{"compound": "α-Al2O3(0001), hydroxylated with 5.1 nm⁻² terminal OH and 5.1 nm⁻² bridging OH", "system": "reaction O-H* + SiH3(NiPr2) → O-SiH3* + HNiPr2 (first ligand exchange), 1.37 nm² surface cell", "method": "r2SCAN+rVV10", "length of the new Si-O bond in the product [Å]": 1.62}
{"compound": "amorphous SiO2 with 4.1 OH per nm²", "system": "reaction (O)2SiH(NMe2)* + H2O → (O)2SiH(OH)* + HNMe2 (co-reactant's ligand exchange; following O-H* + SiH(NMe2)3 → O-SiH(NMe2)2* + HNMe2 and then O-H* + O-SiH(NMe2)2* → (O)2SiH(NMe2)* + HNMe2; the grafted Si is bonded to two O of the surface), 1.45 nm² cell", "method": "r2SCAN+rVV10", "remark": "one patch of a glass that a learned potential made", "length of the new Si-O bond in the product [Å]": 1.62}